First-principles data

When Ru3CoNi2 [Pmmm] is calculated with r²SCAN, the total magnetic moment per atom is 0.52 Bohr magnetons per atom.
We ran TM on Au2Ti [I4/mmm, tetragonal] and found that its total magnetic moment per atom is 0.14 Bohr magnetons per atom.